First-principles data

pristine NiAl(110), ordered monolayer of the phosphonic acid C6H7O3P (R-PO(OH)2 → RPO3* + H2, R = phenyl), surface density 3.46 molecules per nm², 2 in each cell / rev-vdW-DF2 (remark: the molecules pull a cation off the surface, and may etch it) / avg. no. of bonds to substrate 4 per molecule / average O–Al bond length (molecule–surface) 1.89 angstrom / O_ads–Ni_surf bond distance 2.14 angstrom